When Al2Ge2KLa (Pmm2) is calculated with DFT-LDA, the density of states within about 0.2 eV of the Fermi level is 0.442 states/eV per atom.